| Compound | Case | Theory | Remark | Energy change on desorption of the etch product [eV] |
|---|---|---|---|---|
| amorphous Al2O3 with 7.2 F per nm² | reaction AlI3* → Al vacancy + AlI3(g) at a top Al atom (originally bonded to 2 O and 2 F), 1.11 nm² cell | RPBE//r²SCAN+rVV10 | not checked against measurements; a state may be metastable; one patch of a glass that a learned potential made; the surface is metastable, as it has a lower form | 0.35 |
| amorphous HfO2 with 6.7 F per nm² | reaction Hf(C2H5)2* + 2 F* → Hf vacancy + HfF2(C2H5)2(g) at a top Hf atom (originally bonded to 5 F and 1 O), 1.19 nm² cell | HSE06-D3(BJ)//r²SCAN+rVV10 | not checked against measurements; a state may be metastable; one patch of a glass that a learned potential made; the surface is metastable, as it has a lower form | 3.85 |